Y3Te2S2 (P-1), neutral Y vacancy (next to 4 S and 2 Te), 35-atom cell, from the pure elements / SOGGA (remark: doubtful: it includes the strain energy of another functional's geometry) / formation energy 2.94 eV